Computed values

r²SCAN+rVV10//rev-vdW-DF2 run on HCHO surface species on a NbSi₂(101̄2) slab with silicon termination (remark: the same calculation in rev-vdW-DF2 missed its lab check on binding energies; the surface itself rearranges) finished: G_ads (harmonic), 10 Pa, 200 °C = -0.76 eV, G_ads (harmonic), 10 Pa, 300 °C = -0.50 eV, G_ads (harmonic), 10 Pa, 400 °C = -0.23 eV
r²SCAN+rVV10 run on hydrogen-terminated silicon (100)-(2×1) with one hydrogen atom at each end of every dimer, band of the antisymmetric deformation of CH3 bonded to C (2 modes per cell) at the reacting site after the step Si-H* + Si(nPr)(OMe)3 → Si-Si(nPr)(OMe)2* + MeOH, 1.2 nm² cell (remark: the product may have lower forms) finished: intensity-weighted mean harmonic frequency = 1486 1/cm, harmonic band position after H → D exchange = 1065 1/cm
r²SCAN+rVV10 run on low-cristobalite SiO₂(101) with 4.9 single silanol groups per square nanometre, reaction O-H* + SiMe3(OMe) + NH3 → O-SiMe3* + MeOH + NH3 (first ligand exchange), 1.63 nm² cell finished: bond distance of the new Si-O bond in the product state = 1.65 Å
scalar-relativistic r²SCAN run on isolated neutral Sc–Ba diatomic system, lowest electronic state found, positive if the Ba end is positive finished: dipole moment at R = 0.25 Å = 1.18 D, dipole moment at R = 0.3 Å = 1.82 D, dipole moment at R = 0.35 Å = -0.49 D, dipole moment at R = 0.4 Å = -1.89 D, dipole moment at R = 0.45 Å = -1.28 D, dipole moment at R = 0.5 Å = -0.81 D
rev-vdW-DF2 run on cyclo[CCHCHCHCHCHCHCH] on Al-terminated θ-CuAl₂(001) (remark: this method missed its lab check) finished: formation energy ΔE_f with respect to gaseous CH₄ and H₂ = 8.94 eV
r²SCAN + Landauer transport run on bcc-Mo Σ11[11̄0](113) STGB with C impurities, interstitial, 3.04 solute atoms per nm² (remark: this method missed its lab check on pure metals' clean boundaries; may not be converged) finished: added area-specific resistance vs. the undoped boundary = 0.066 fΩ m², Sharvin-corrected specific resistance = 0.924 fΩ m², R̄ = 53.0 %, area-normalized Landauer conductance = 0.5733 ×10¹⁵ S/m²
a collision-limit estimate on ωB97M-V//PBE0-D3(BJ) run on gas-phase reaction BiCl2(SMe) → BiCl2 + SMe (remark: not checked against measurements) finished: log10 k_∞ (s⁻¹), upper bound, 200 °C = -4.7, log10 k_∞ (s⁻¹), upper bound, 300 °C = -0.6, log10 k_∞ (s⁻¹), upper bound, 400 °C = 2.2
r²SCAN+rVV10 run on antipolar orthorhombic (Pbca) Hf0.5Zr0.5O2 with Lu on 12.5% of the cation sites and Ta on 12.5% of the cation sites, stress-free, one quasi-random Hf12Zr12Lu4Ta4O64 cell finished: mean Bader charge on Lu atoms = 2.22 e, mean Bader charge on Hf atoms = 2.73 e, mean Bader charge on Zr atoms = 2.69 e, mean Bader charge on Ta atoms = 3.04 e, mean Bader charge on O atoms = -1.34 e
DFT-r2SCAN run on Mn-for-Ru substitution at the CSL interface of RuAl(110) and TiN(111) (N-terminated), most stable site, one solute atom per 1.64 nm², matched at 13:21 surface cells, rotated by 11.3°, TiN strained by 1.7% and -1.2% (remark: an idealized interface, with no sites tried inside the TiN) finished: minimum Mn-N distance from the solute = 2.07 Å, minimum Mn-Al distance from the solute = 2.65 Å, minimum Mn-Ti distance from the solute = 2.78 Å, atoms-in-molecules (AIM) charge of the Mn solute atom = 0.62 e, Hirshfeld magnetic moment of the manganese solute = 3.63 μ_B, Mn solute Voronoi volume = 12.3 Å³
DFT-HSE06 run on cuprite cuprous oxide, aluminum interstitial defect (remark: this charge state isn't settled) finished: nearest-neighbour Al–O distance, charge state +3 = 1.81 Å, nearest-neighbour Al–O distance, charge state +1 = 1.76 Å
HSE06 on r²SCAN geometries run on amorphous In-Ga-Zn-O (In:Ga:Zn = 1:4:1), O atom (bonded to 2 Ga and 2 Zn; 3.01 Å from the defect) at an O vacancy (charge 0; the missing O was bonded to 3 Ga; nearest metals Ga at 1.5 Å, Ga at 1.7 Å, Ga at 2.3 Å, Ga at 3.1 Å and Zn at 3.1 Å) (remark: such values missed their lab check; a learned potential made the glass) finished: ¹⁷O C_Q = -3.33 MHz
r²SCAN+rVV10 run on the 180° domain wall on (10-10) in wurtzite Zn0.833Ca0.167O, the zigzag inversion boundary IDB*, one random arrangement of 216 sites (remark: not checked against measurements) finished: domain wall formation energy per unit area = 146 mJ/m²
PBEsol on HSE06 geometries run on beta-gallium oxide [C2/m, No. 12], interstitial oxygen neighboring interstitial oxygen, charge -1, spin 1/2, about Ci symmetry, nucleus: Ga with 5 O at 1.84 to 1.98 Å, 1.97 Å from the atom with the most spin, mean of 2 alike (remark: this charge is never the stable one; the isotropic part lacks core polarization) finished: ⁶⁹Ga isotropic hyperfine coupling = -37.9 MHz, dipolar hyperfine coupling T(⁶⁹Ga) (A∥ = A_iso + 2T) = -0.55 MHz
DFT-r2SCAN run on amorphous ternary oxide containing indium and zinc in a mole ratio of 1 to 5, Zn atom (bonded to 4 O at 1.92 to 2.08 Å), defect-free, quenched sample 2 (remark: such values missed their lab check; a learned potential made the glass) finished: ⁶⁷Zn NQCC (C_Q) = 22.1 MHz, η_Q = 0.46
r²SCAN+rVV10 run on free monolayer of WSe2 (remark: a thin slab's edges, which may be those of its other face) finished: valence band edge energy on the absolute vacuum scale = -5.35 eV, vacuum-aligned conduction band minimum = -3.65 eV
optB88-vdW//rev-vdW-DF2 run on layer of NH₂ adsorbed on the scandium/silicon-terminated (010) facet of ScSi (indexed with c < a < b), 1.16 nm² cell (remark: not checked against measurements; the surface itself rearranges; may be far too high, as forms that rebuild the surface were set aside) finished: ΔE_f per adsorbate at 12.0 nm^-2 vs. NH₃(g) and H₂(g), mean = -0.81 eV, ΔE_f per adsorbate at 12.9 nm^-2 vs. NH₃(g) and H₂(g), mean = -0.74 eV, ΔE_f per adsorbate at 13.8 nm^-2 vs. NH₃(g) and H₂(g), mean = -0.64 eV
r²SCAN-D4/SMD//B3LYP-D4 run on cleavage of the Al–O bond of the aluminum silicate cluster model Al(OH)₂(H₂O)-OSi(OH)₃ by HF₂⁻ in water, 3 further explicit waters, etchant at 1 mol/L, a path on which the metal first binds the new group (remark: this method missed its lab check; includes the metal's uptake of water; the metal may hold too few waters; forms with a further bridge, which can be much lower, were left out) finished: ΔG(separated reactants → Int3, 25 °C) with the bond unbroken and a new metal-bound group other than H₂O = -57.0 kJ mol⁻¹, ΔG_PC relative to isolated reactants (T = 25 °C) = -73.4 kJ mol⁻¹
B2GP-PLYP-D3(BJ)//ωB97X-D3(BJ) run on gas-phase dissociative ionization e⁻ + SnMe3(OiPr) → SnMe3 + OiPr⁺ (rearranged) + 2 e⁻ (remark: not checked against measurements) finished: thermochemical reaction threshold ΔE(0 K) = 9.23 eV
DFT-r2SCAN run on C [Fd-3m], ordered alloy with Sn on 1 of 16 C sites, neutral C15Sn cell of symmetry F-43m, in tension along [111], other stresses relaxed finished: transverse strain ε_[11̄0] under an applied tensile strain of 6.2% = -1.6 %, transverse strain ε_[11̄0] under an applied tensile strain of 7.5% = -1.9 %
LAK run on YIrSi [Pnma, No. 62], r2SCAN structure, axes b < a < c finished: G/A (ballistic) across (001) = 0.228 ×10¹⁵ S/m², G/A (ballistic) across (100) = 0.207 ×10¹⁵ S/m², G/A (ballistic) across (010) = 0.291 ×10¹⁵ S/m², G/A (ballistic) across (110) = 0.276 ×10¹⁵ S/m², G/A (ballistic) across (101) = 0.220 ×10¹⁵ S/m², G/A (ballistic) across (011) = 0.298 ×10¹⁵ S/m²
DFT-r2SCAN run on Si3N4 [P63/m], β-Si3N4-type structure, in shear on (0001) along [-12-10], other stresses relaxed finished: effective elastic constant of the slowest sound wave at shear strain γ = 28% = 49.2 GPa
DD-r²SCAN run on rutile SnO2 [P42/mnm], N on O's site, in its lowest form at each charge (remark: not checked against measurements) finished: lowest eigenvalue of the elastic dipole tensor in charge state -1, with the Fermi level at the VBM (positive for lattice expansion) = 3.4 eV, median eigenvalue of P_ij for q = -1 and E_F = E_v (positive = lattice expansion) = 5.3 eV, maximum principal elastic dipole, charge -1, E_F − E_VBM = 0 (positive for expansion) = 6.2 eV
CCSD(T)//ωB97X-D3(BJ) run on the gas-phase dissociation ReO2Br → ReOBr + O (remark: not checked against measurements; some of this molecule's thresholds have a large triples correction) finished: D_0 = 6.86 eV
r²SCAN+rVV10 run on XeF₂ on an initially clean (110) surface of RuAl, coverage 1.00 per nm², reacted: split into Xe (on Ru), F (on Al) and F (on Al and Ru), 2 Xe-F bonds opened finished: Σq_Bader over the original adsorbate atoms = -1.66 e, adsorbate-induced work function change = -0.16 eV